Simulation summary

the reactant complex of the gas-phase ligand exchange HfF4 + SiH3N(CH3)2 → Hf(N(CH3)2)F3 + SiH3F, singlet by ωB97X-D3(BJ) → molar entropy at 298 K and 1 bar referenced to the isolated reactants -168.6 J/(mol K), Hirshfeld charge of the first reactant fragment -0.25 e
an adlayer of Me-amd on Ni-terminated δ-Ni2Si(100) (axes b < a < c), 1.57 nm² cell, Me-amd: N,N'-dimethylacetamidinate by optB88-vdW//rev-vdW-DF2 (remark: not checked against measurements) → adsorbate formation energy, averaged over all adsorbates at 0.6/nm², with respect to CH4(g), NH3(g) and H2(g) 2.75 eV, adsorbate formation energy, averaged over all adsorbates at 1.3/nm², with respect to CH4(g), NH3(g) and H2(g) 2.71 eV, adsorbate formation energy, averaged over all adsorbates at 1.9/nm², with respect to CH4(g), NH3(g) and H2(g) 2.71 eV, adsorbate formation energy, averaged over all adsorbates at 2.5/nm², with respect to CH4(g), NH3(g) and H2(g) 2.71 eV, adsorbate formation energy, averaged over all adsorbates at 3.2/nm², with respect to CH4(g), NH3(g) and H2(g) 2.79 eV, adsorbate formation energy, averaged over all adsorbates at 3.8/nm², with respect to CH4(g), NH3(g) and H2(g) 2.89 eV
isolated neutral Pd–Pt atom pair, lowest-energy electronic solution found, head-on encounter, energy as E_CM by scalar-relativistic MP2 (remark: not checked against measurements; lacks spin-orbit coupling, which matters here) → classical turning point at 1 eV 1.895 Å, classical turning point at 3 eV 1.818 Å, classical turning point at 10 eV 1.662 Å, classical turning point at 30 eV 1.466 Å, classical turning point at 100 eV 1.212 Å
monoclinic hafnium(IV) oxide, N-vacancy pair (N_O–v_O), charge 0, spin 1/2, on the O site with 4 Hf at a mean 2.20 Å and the O site with 3 Hf at a mean 2.08 Å, about C1 symmetry, nucleus: O with 3 Hf at 2.05 to 2.12 Å, 3.62 Å from the atom with the most spin by PBEsol on HSE06 geometries → Fermi contact hyperfine coupling a_iso of ¹⁷O -10.0 MHz, uniaxial hyperfine constant b of the oxygen-17 nucleus (A∥ = a + 2b) -2.70 MHz, electric quadrupole interaction constant eQV_zz/h of O-17 0.73 MHz, integrated spin magnetization in the atom's Voronoi volume 0.043 electrons